regular Si-Si bond with added H and OH near the interface of SiO2 on Si0.75Ge0.25(001) strained to Si, 1.6 Å into the Si0.75Ge0.25 from interface 1 by TASK (remark: one site in one model; one charge is only metastable; a lower structure may be missing; its depth differs with its charge; the same calculation in HSE06 missed its lab check) → transition level above valence band of Si0.75Ge0.25 (+2/+1) -0.67 eV, transition level above valence band of Si0.75Ge0.25 (+2/0) -0.57 eV, transition level above valence band of Si0.75Ge0.25 (+1/0) -0.48 eV